Simulation summary

formula & case & theory & remark & result \\
\hline
gas-phase formation of Al(CH3)2Br and H2 from AlH(CH3)2 and HBr by protonolysis & - & collision theory for hard spheres 5 Å across & not checked against measurements; no saddle was found, and the real rate may be far lower & log10 k_∞ at 100 °C (upper limit, k_∞ in cm³ molecule⁻¹ s⁻¹) -9.4; log10 k_∞ at 200 °C (upper limit, k_∞ in cm³ molecule⁻¹ s⁻¹) -9.4; log10 k_∞ at 300 °C (upper limit, k_∞ in cm³ molecule⁻¹ s⁻¹) -9.3; log10 k_∞ at 400 °C (upper limit, k_∞ in cm³ molecule⁻¹ s⁻¹) -9.3 \\
interstitial H in amorphous In-Y-O with an In/Y atomic ratio of 5/1 & - & HSE06 & a learned potential made the glass; probably too shallow; leaves out levels buried in the valence band & scatter (standard deviation) over sites of the occupied Kohn-Sham level of H, q = -1 0.16 eV \\
antipolar orthorhombic (Pbca) HfO2 with N on 1.56% of the anion sites and F on 1.56% of the anion sites & stress-free, Hf32O62NF cell & HSE06 on r²SCAN+rVV10 geometries & not checked against measurements & highest occupied energy level vs. that of the polar Pca2_1 polymorph, aligned on the anions 0.09 eV; conduction band minimum relative to that of the polar Pca21 phase (aligned at the anions) -0.19 eV \\
clean Si(001)-2x1, Sb top layer & reaction Sn (adatom) + Sb (top layer) → Sn (top layer) + Sb (adatom) (an adatom's exchange into the top layer), surface supercell of 2.36 nm² & rev-vdW-DF2//r²SCAN+rVV10 & not checked against measurements; a spin crossing wasn't calculated; the path was followed in a higher electronic state & activation barrier, largest rise from a minimum to a saddle 0.99 eV; reverse barrier (largest rise from a minimum to a saddle) 0.19 eV \\
the reaction Zn(C2H5)2* → Zn(C2H5)* + C2H5* on Mo(110) precovered with 3.6 C2H5 per nm² & 1.12 nm² cell & harmonic transition-state theory on r²SCAN+rVV10//rev-vdW-DF2 & the same calculation in rev-vdW-DF2 missed its lab check on clean surfaces' barriers; the layer rearranges into a higher form than its reference, and a lower one may exist; may be too fast, as any rise to the separated fragments isn't counted & log10 of the reactive sticking coefficient at 300 °C, neglecting site blocking by the layer 0.0 \\
alpha-cristobalite SiO2 (101) surface carrying 4.9 × 10¹⁴ single silanols/cm² & band of the O-H stretch of weakly hydrogen-bonded OH bonded to Si (the higher in wavenumber of 2 such; 2 modes per cell) at the reacting site before the step O-H* + Hf(NEtMe)4 → O-Hf(NEtMe)3* + HNEtMe, simulation cell of 1.6 nm² & PBEsol & such values missed their lab check in r2SCAN+rVV10 & intensity-weighted mean harmonic frequency 3588 cm⁻¹ \\
Si52N56H16 supercell representing Si-rich amorphous SiN:H with 13 at% H & one H2 molecule, TS at the bottleneck of a single cell, center 1.35 Å from the nearest atom of the guest-free glass, closest contact d(H···H) = 1.55 Å & r²SCAN+rVV10 & the glass is a bond-switching model; what the saddle joins is unconfirmed; a lower path may be missing; the top is approximate, as no saddle converged & largest harmonic wavenumber of the guest species with the host immobilized 4380 cm⁻¹; 2nd highest harmonic vibrational wavenumber of the guest in the rigid glass 1060 cm⁻¹; 3rd highest harmonic frequency of the guest (host atoms fixed) 840 cm⁻¹; 4th highest harmonic eigenfrequency of the guest with the glass immobilised 680 cm⁻¹; 5th highest harmonic eigenfrequency of the guest with the glass immobilised 550 cm⁻¹ \\
reaction Ru(CH3C(O)CHC(CH2)O)(acac)(CO)2* → Ru(acac)(CO)2* + CH3C(O)CHC(CH2)O* on Al/Ru-terminated RuAl(110) & acac: acetylacetonate & optB88-vdW//rev-vdW-DF2 & the same calculation in rev-vdW-DF2 missed its lab check; the barrier may be far too high, as the path may not begin at the reactant's lowest pose & forward barrier E_a,fwd, referenced to the adsorbed reactant 0.51 eV \\
bilayer GeI2 in antiparallel alignment as it slides from the AbC AcB to the AbC BaC configuration & site letters run upward through the stack, cations lowercase and anions uppercase & rev-vdW-DF2 & the same calculation in r2SCAN+rVV10 missed its lab check; sensitive to the choice of valence shells & FK-model width of a shear domain boundary 2.89 nm \\
adsorbed SiH2I2 on CoSi(100) (mixed Co/Si termination, CH2CHCH2 precoverage 3.4 nm⁻²) & A = 1.17 nm² & RPBE//rev-vdW-DF2 & the same calculation in rev-vdW-DF2 missed its lab check on clean surfaces; the layer rearranges into a higher form than its reference, and a lower one may exist; it may split as it lands & adsorption energy E_ads (negative = bound) 0.66 eV \\
hydroxylated anatase TiO2(001) surface (4.7 terminal OH/nm²) & surface O atom (bonded to H and Ti, and to Ga of the adsorbate; donating an H bond to O; 0.1 Å below the adsorbate-free surface's top heavy atom) beside the adsorbed product of the step O-H* + GaMe3 → O-GaMe2* + CH4, surface coverage 0.78 nm⁻² & r²SCAN+rVV10 & the real surface's full reconstruction is left out; the product may have lower forms & O-H bond distance 1.01 Å; O-Ti bond distance 1.86 Å; O–Ga bond length to the adsorbate 2.05 Å; H···acceptor distance of the hydrogen bond donated to O 1.53 Å \\
monoclinic hafnium oxide & Sr_Hf–W_Hf pair, charge -2, spin 1, about C1 symmetry, nucleus: Hf with 7 O at 2.04 to 2.24 Å, 3.53 Å from the atom with the most spin & DD-PBE0 on HSE06 geometries & - & N↑ − N↓ in the atom's Voronoi cell 0.003 electrons \\
TaF5(a) → TaF4(a) + F(a) on Al-terminated Al3Ta(110) predosed to a coverage of 17.2 H atoms/nm² & A = 1.4 nm² & RPBE//rev-vdW-DF2 & the surface itself rearranges; the search may have missed a lower arrangement of the layer; may include a further rebuilding of the surface & forward barrier E_a,fwd, referenced to the adsorbed reactant 0.66 eV \\
MgZnO2 in space group Pmc2₁ with 3.12% Ce substitution on the Zn sublattice, 6.6×10²⁰ cm⁻³ & neutral dopants arranged periodically in an ordered alloy, fixed undoped r2SCAN cell, without spin-orbit interaction & TASK on r²SCAN geometries & not checked against measurements & mean energy of the minority-spin Ce d level in the conduction band above the valence band edge 7.24 eV; lower edge of the minority-spin Ce d resonance in the conduction band relative to the valence band maximum 7.10 eV; upper edge of the minority-spin Ce d resonance in the conduction band relative to the VBM 7.38 eV; occupancy f of the Ce-d level in the CB (minority spin) 0.0 %; fraction of the minority-spin Ce d conduction-band state localized on Ce 45 % \\
bare Nb(110) & ordered monolayer of the phosphonic acid C18H39O3P (R-PO(OH)2 → RPO3H* + ½ H2, R = octadecyl) & rev-vdW-DF2 & this kind of calculation missed its lab check & most stable coverage by energy per molecule (among 3.72, 4.34 and 5.21) 3.72 molecules/nm² \\
In-Zn-O in the amorphous phase (In:Zn at. ratio 2:1) & Zn atom (bonded to 5 O at 2.00 to 2.20 Å), defect-free, melt-quenched sample 7 & r²SCAN with semicore states & such values missed their lab check; a learned potential made the glass & ⁶⁷Zn C_Q -13.0 MHz \\
attack of HF2⁻ on SiF3-OSn(OH)3 (a cluster representing tin silicate) that breaks the Si–O bond in water & 1 M etchant, 3 more waters treated explicitly, associative channel & ωB97M-V/C-PCM//B3LYP-D4 & this method missed its lab check; includes the metal's uptake of water; the metal may hold too few waters; forms with a further bridge, which can be much lower, were left out & relative Gibbs energy of the pre-reactive complex (25 °C, separated reactants as zero) -63.4 kJ/mol; free energy of activation from the separated reactants to the first transition state at 25 °C (Si–F bond formation with 2 hydrogen transfers) -45.4 kJ/mol; relative free energy ΔG of the adduct IM1 at 25 °C (separated reactants taken as zero) -65.7 kJ/mol; G(TS2, 2 H transfers) − G(separated reactants) at 25 °C -45.0 kJ/mol; Gibbs energy ΔG of the 2nd intermediate (addition complex) relative to the infinitely separated reactants at 25 °C -59.4 kJ/mol; third transition-state free energy at 25 °C for silicon–oxygen bond formation with hydrogen transfer, referenced to infinitely separated reactants -46.4 kJ/mol \\
fluorinated rutile GeO2(110), with 5.6 terminal F and 5.6 bridging F per nm² & etch step *GeF + HF(g) → *GeF-F + H (on 1 O) (HF splitting its H-F bond), 1.07 nm² cell & rev-vdW-DF2//r²SCAN+rVV10 & not checked against measurements; other bonds change too; sensitive to the slab's thickness & activation energy from the adsorbed state 1.97 eV; saddle-point energy relative to the separated-reactant asymptote 1.71 eV; energy barrier for the reverse reaction 0.57 eV \\
wurtzite gallium nitride & Rh_i, charge +2, spin 1/2, about Cs symmetry, nucleus: N with 4 Ga at 1.94 to 2.06 Å and 1 Rh at 2.28 Å, 2.28 Å from the atom with the most spin & DD-PBE0 on HSE06 geometries & - & isotropic ¹⁴N hfcc 39.3 MHz; ¹⁴N anisotropic hyperfine constant b (A∥ = a + 2b) 5.13 MHz; quadrupolar coupling constant C_Q for nitrogen-14 0.78 MHz; N↑ − N↓ in the atom's Voronoi cell 0.106 electrons \\
clean platinum (111) surface & ordered monolayer of the phosphonic acid C7H9O3P (R-PO(OH)2 → RPO3H* + ½ H2, R = benzyl), packing density 3.75 molecules/nm², 1 per supercell & BEEF-vdW on rev-vdW-DF2 geometries & this kind of calculation missed its lab check; such changes were mostly too negative; includes a rearrangement of the surface & work-function modification Δϕ due to the coating -1.79 eV \\
the first transition state in the aqueous cleavage of the Al-N bond of Al(NH2)2(NH3)-NHAl(NH2)2(NH3) (a cluster model of AlN) by F⁻ & 3 further explicit waters, etchant at 1 mol/L, a path on which the metal first binds the new group; at this point: Al-F forms & ωB97M-V/SMD//B3LYP-D4 & - & bond order (Wiberg) of the Al–N linkage to the departing fragment 0.49; IAO-derived charge of the aluminum center 1.40 e; IAO charge on the leaving N -1.02 e; Wiberg bond order (WBO) of the forming aluminum–fluorine bond 0.14 \\
reaction Ru(Me-amd)2(CO)2* → Ru(Me-amd)(CO)2* + Me-amd* on Ru(10-15) precovered with 11.8 H per nm² & 1.69 nm² cell, Me-amd: N,N'-dimethylacetamidinate & harmonic transition-state theory on r²SCAN+rVV10//rev-vdW-DF2 & the same calculation in rev-vdW-DF2 missed its lab check on clean surfaces' barriers; the barrier may be far too high, as the path may not begin at the reactant's lowest pose; the saddle has no imaginary mode on a rigid slab; any barrier to entering the layer is left out; may be too fast, as any rise to the separated fragments isn't counted & log10 of the reactive sticking coefficient at 300 °C, neglecting site blocking by the layer 0.0 \\
amorphous In3GaZn2O8 with an amorphous Al2O3 overlayer & O atom (bonded to 1 H at 0.97 Å, 1 Al at 2.08 Å, 1 Zn at 2.08 Å and 1 Ga at 2.12 Å; bonded to the added H; 0.6 Å into the amorphous In3GaZn2O8 from the interface) at Ti on In's site with added H (charge +2; 1.9 Å into the amorphous In3GaZn2O8 from the interface) in a stack & PBEsol ΔSCF on HSE06 geometries & atoms' shifts narrowly missed their lab check; one small model of the interface & XPS binding-energy shift of O 1s from the same atom's defect-free value 2.13 eV; O 1s core-level shift in the initial-state approximation, with respect to the same atom in the absence of the defect 1.74 eV; O 1s chemical shift due to final-state effects, relative to the same atom in the defect-free system 0.39 eV \\
In-Ga-O in the amorphous phase (In:Ga at. ratio 1:1) & O atom (bonded to 2 In and 1 Ga; to 1 In and 2 Ga without the defect; 1.95 Å from the defect) at an O vacancy (charge +2; the missing O was bonded to 4 In; nearest metals In at 2.1 Å, In at 2.2 Å, In at 2.2 Å, In at 2.2 Å and Ga at 3.4 Å) & r2SCAN & not checked against measurements; a learned potential made the glass; without the cell's charged background, about 0.2 eV higher per unit of positive charge; with the core hole its sign may differ & initial-state chemical shift of the O 1s binding energy from its mean in the defect-free film -0.33 eV; change in the atom's initial-state O 1s binding energy on introducing the defect 0.15 eV \\